When Zr₁₃S₂₄(001) (P1̄, no. 2) (S (out of 4 S) termination above a half-occupied layer of Zr, 3 S (out of 4 S), 2 Zr, 4 S, 2 Zr, 4 S and 3 Zr) is calculated with r²SCAN, the surface relaxation Δz of the outer S atoms (relative to the slab center, outward positive) is -0.07 angstrom.
When substitutional S on the F site (S_F) in YOF (P2₁/c, no. 14) is calculated with r2SCAN with HSE06 band edges (remark: further charges may be stable), the (3+/+) level relative to the valence band maximum is 1.57 eV, the (3+/+) level's depth below the conduction band minimum is 5.08 eV, the (+/0) level relative to the valence band maximum is 1.73 eV, the (+/0) level's depth below the conduction band minimum is 4.93 eV, the (0/-) level relative to the valence band maximum is 1.86 eV and the (0/-) level's depth below the conduction band minimum is 4.80 eV.
When O migration by the vacancy mechanism in ZnAl2O4 spinel (Fd-3m) (charge: -2, path: the easiest) is calculated with HSE06 on a learned potential's paths, the barrier height for migration is 1.45 eV.
When InAuSr(101) (Pnma, no. 62) (SrAu termination above Sr) is calculated with r²SCAN, the surface relaxation Δz of the outer Au atoms (relative to the slab center, outward positive) is -0.42 angstrom and the surface relaxation Δz of the outer Sr atoms (relative to the slab center, outward positive) is -0.08 angstrom.
When substitutional C on the As site (C_As) in K₃BAs₂ (C2/c, no. 15) (in the growth limit that most favours this defect) is calculated with r2SCAN+rVV10 with HSE06 band edges (remark: further charges may be stable), the ΔHf (EF = E_VBM + Eg/2) is 2.24 eV.
We ran r²SCAN on Ir₂Y₆O(001) (P2₁/c, no. 14) (2 Y termination above YIr) and found that its WF is 2.86 eV.
When a H interstitial defect (Hᵢ) in tetragonal NbDyO₄ (in the growth limit that most favours this defect) is calculated with r2SCAN with HSE06 band edges, the ΔHf (EF = E_VBM + Eg/2) is 0.94 eV.
When substitutional Al on the Zr site (Al_Zr) in ordered Hf₀.₈₇₅Zr₀.₁₂₅O₂ (P1, no. 1) is calculated with r2SCAN with HSE06 band edges (remark: further charges may be stable), the (+/-) level relative to the valence band maximum is 1.09 eV and the (+/-) level's depth below the conduction band minimum is 4.82 eV.
We ran r2SCAN with HSE06 band edges on a H interstitial defect (Hᵢ) in Na₂LuMoO₈P (Ibca, no. 73) (remark: further charges may be stable) and found that its (+/-) level relative to the valence band maximum is 4.49 eV and its (+/-) level's depth below the conduction band minimum is 1.22 eV.
We ran r2SCAN with HSE06 band edges on P vacancy in Mg2SnGeP4 (I-4) and found that its (+/0) level relative to the valence band maximum is 0.87 eV, its (+/0) level's depth below the conduction band minimum is 1.40 eV, its (0/-) level relative to the valence band maximum is 1.21 eV and its (0/-) level's depth below the conduction band minimum is 1.06 eV.
When chalcopyrite AlAgTe₂(102) (Te termination above Ag₂Al₂Te₂, from the bulk band edges) is calculated with r2SCAN+rVV10, the E_vac − E_CBM is 3.68 eV.
We ran r²SCAN on CuAlO₅As(100) (P2₁/c, no. 14) (Cu termination above O, from the bulk band edges) and found that its E_vac − E_CBM is 5.93 eV.
We ran r2SCAN+rVV10 on a self-trapped hole (STH) in TaCuRb₂Se₄ (Fddd, no. 70) and found that its trapping energy E_trap is 0.04 eV, its Et − Ev is 0.32 eV and its structural distortion energy ΔE_dist is 0.28 eV.
When CuFeMnGe₂(101) (Pmma, no. 51) (Ge termination above MnCu and, on the other side, Ge termination above Fe) is calculated with r²SCAN, the avg. surface energy γs is 1.27 J/m^2 and the directionally averaged mean tensile surface stress f is 1.4 N/m.
We ran HSE on the (010) surface of Ba4GeSiS8 (Pmc21) (ending in Ba over 2 S, from the bulk band edges) and found that its E_vac − E_CBM is 1.62 eV.
We ran r2SCAN+rVV10 with HSE06 band edges on a H interstitial defect (Hᵢ) in ScSbSe₃ (P2₁/m, no. 11) and found that its (+/-) level relative to the valence band maximum is 0.49 eV and its (+/-) level's depth below the conduction band minimum is 0.64 eV.
When Ag2IrF8 (C2/m) is calculated with r2SCAN+rVV10, the net magnetic moment μ is 0.27 Bohr magnetons per atom.
We ran r2SCAN with HSE06 band edges on substitutional O on the N site (O_N) in alpha-Si₃N₄ (Wyckoff position 6c at (0.0, 0.69, 0.04), growth conditions giving the defect its lowest formation energy) and found that its formation energy E_f of the defect with charge +1 for a Fermi level at the top of the valence band is -1.38 eV and its formation energy E_f of the defect with charge -1 for a Fermi level at the top of the valence band is 7.04 eV.
When CuIr₂Sc₄(101̄1) (R3̄m, no. 166) (Sc termination above Ir, Sc and Cu) is calculated with r²SCAN, the surface relaxation Δz of the outer Sc atoms (relative to the slab center, outward positive) is -0.06 angstrom.
We ran r²SCAN on the (11-20) surface of MgCr6P4 (P-6m2) (ending in P over 2 Cr) and found that its WF is 4.06 eV.
When In₂HgTe₂(100) (P2₁/m, no. 11) (Te termination above In, Te and HgIn) is calculated with r2SCAN+rVV10, the WF is 4.43 eV.
We ran r²SCAN on MgSb₂O₆(100) (P4₂/mnm, no. 136) (3 O termination above MgSb₂, from the bulk band edges) and found that its E_vac − E_CBM is 6.49 eV.
When AlHo₂(101) (Pnma, no. 62) (Al termination above Ho and 2 Ho) is calculated with r²SCAN, the WF is 3.49 eV.
We ran r²SCAN on Ru₂LaGe₂(001) (I4/mmm, no. 139) (a half-occupied layer of La termination above Ge) and found that its surface relaxation Δz of the outer La atoms (relative to the slab center, outward positive) is -0.48 angstrom.